* Cs2UO2Cl4 [C2/m], N substituting for O, 12.5% N: HSE06 (remark: doubtful) calculated largest spacing between adjacent energy levels near the Fermi level 2.094 eV
* Cr3Mn3Te8 [R-3m], S substituting for Te (next to 3 Cr and 1 Mn), 1 out of 16: PET-OMat-S (machine-learned potential) substitutional energy -0.56 eV